Computed values

Within r2SCAN with the coupling to phonons, rhombohedral Nb2CuZn3 (space group R-3m) is found to have a linear specific heat coefficient at the r2SCAN level of 11.14 mJ/(mol K²).
Within r2SCAN with the coupling to phonons, rhombohedral LiSn2P2 (space group R-3m) is found to have a linear specific heat coefficient at the r2SCAN level of 5.69 mJ/(mol K²).
ThPd2Ge2 (space group P4/nmm) was studied in r2SCAN with the coupling to phonons, where its linear specific heat coefficient at the r2SCAN level equals 6.18 mJ/(mol K²).
orthorhombic ZrBeB (space group Pmma) was studied in r2SCAN with the coupling to phonons, where its linear specific heat coefficient at the r2SCAN level equals 2.70 mJ/(mol K²).